First-principles data

D019 PtCo₃ (P6₃/mmc) by r2SCAN meta-GGA -> bulk modulus B 229 GPa
Hf₃Gd₂ (Cmcm), (100) face by r2SCAN meta-GGA -> workfunction 2.81 eV
ZnIn3Al3SnN8 (P1) by r²SCAN+rVV10 -> magnetic moment per atom 0.00 μB/atom
Pb₆Ra₃Te₂Se₇ (P3̄1m) by DD-r²SCANH with spin-orbit coupling -> calculated band gap 1.17 eV
Hf₅N₆H₂ (P3̄m1) by r2SCAN meta-GGA -> enthalpy of formation -1.57 eV/atom
Ga₃InAs₄ (I4̄2m) by HSE06+D3 -> magnetic moment per atom 0.00 μB/atom
MoWMg₂N₄ (Pbcm), (001) face by r2SCAN meta-GGA -> surface energy γ 2.69 J/m²
NiAgF₆ (P1̄) by r²SCAN+U+rVV10 -> highest magnetic moment on any atom 0.55 μB, μ0M 0.00 T, energetic preference for ferromagnetism over the lowest-lying alternative ordering -4 meV per magnetic atom
Zr₄Sc₂GeSe₁₂ (C2/m) by r2SCAN meta-GGA -> proportion of the equilibrium particle surface occupied by the dominant facet type 80 %, equilibrium crystal shape (ECS) flatness 7.04, degree of elongation of the equilibrium particle shape 1.18, E_form (5 nm NP) -1.450 eV/atom
Au₂Pt₈PdNb₄ (Cm) by r2SCAN meta-GGA -> bulk modulus B 236 GPa
Co₃TlS₅ (C2/m) by r²SCAN+rVV10 -> magnetic moment per atom 0.00 μB/atom
VBaO₃Cl (Pnma) by r²SCAN+rVV10 -> magnetic moment per atom 0.00 μB/atom
AlOsRu₆Ti₆ (C2/m), (201) face by r2SCAN meta-GGA -> surface energy γ 3.11 J/m²
Co₃Si₅ (R3̄m) by r2SCAN meta-GGA -> cell volume per atom 11.9 Å^3/atom
Gd2W4O15 (P21/c) by HSE06 hybrid DFT -> calculated band gap 5.48 eV
stannite CdAg₂GeSe₄ (I4̄2m), (001) face by r2SCAN meta-GGA -> surface energy γ 0.23 J/m²
InGaS3 (R3m) by r²SCAN+rVV10 -> shear modulus of elasticity 24 GPa, elastic modulus 61 GPa
La₄CaO₆ (C2/m) by r2SCAN meta-GGA -> cell volume per atom 17.8 Å^3/atom
BaGe (P2₁/c) by r2SCAN meta-GGA -> calculated band gap 0.27 eV
Mg₄As₂Te (I4̄m2) by r2SCAN meta-GGA -> magnetic moment per atom 0.00 μB/atom
Ir5Zn3 (P-6m2), no spin by r2SCAN meta-GGA -> cell volume per atom 14.0 Å^3/atom
K₃RbPO₃N (P2₁3) by r2SCAN meta-GGA -> enthalpy of formation -1.63 eV/atom
CdCu₈Mg₇P₈ (Pm) by r2SCAN meta-GGA -> bulk modulus B 101 GPa
Cs3KW2S8 (Pbcn) by HSE06+D3 -> cell volume per atom 30.9 Å^3/atom
TiMn₃N₄ (Pm3̄m) by r2SCAN meta-GGA -> bulk modulus B 217 GPa
TiIn₃Se₃S₂ (P3) by r²SCAN+rVV10 -> mass per unit volume 4.80 g/cm³, formation energy with respect to competing phases 20 meV atom⁻¹, cohesive energy per atom 3.94 eV/atom
LuLi₃N₂ (Ia3̄) by r2SCAN meta-GGA -> bulk modulus B 92 GPa
Sr5PtBi3 (P63/mcm), (10-12) surface by r²SCAN+rVV10 -> surface energy γ 0.71 J/m²
Y5ZnSb3 (P63/mcm) by r²SCAN+rVV10 -> enthalpy of formation -0.99 eV/atom
Ti4C3N (R-3m) by DFT-LDA -> calculated band gap 0.00 eV
IrFeTa₂GeSb (Pmn2₁) by r²SCAN+rVV10 -> cell volume per atom 17.4 Å^3/atom
Zn₅Ba₄As₄O₃ (Pmna), (310) face by r2SCAN meta-GGA -> ionization energy 4.05 eV